First-principles data

r2SCAN+rVV10 run on tetragonal TaP [No. 109], (001)-oriented surface finished: surface formation energy = 2.93 J/m^2
r2SCAN, of the electrons alone, at long wavelengths run on orthorhombic CaTlI3 [No. 62] finished: optical index n = 2.126, Δn = 0.021